ordered In0.25Al0.75As (space group No. 215), Re-for-In substitution (Re_In), chemically ordered alloy; r2SCAN meta-GGA; distance from the Re atom to its nearest neighbour, As (charge +2): 2.43 Å; displacement of the Re atom from the lattice site (charge +2): 0.01 Å; distance from the Re atom to its nearest neighbour, As (charge +1): 2.43 Å; displacement of the Re atom from the lattice site (charge +1): 0.01 Å; distance from the Re atom to its nearest neighbour, As (charge 0): 2.43 Å; displacement of the Re atom from the lattice site (charge 0): 0.01 Å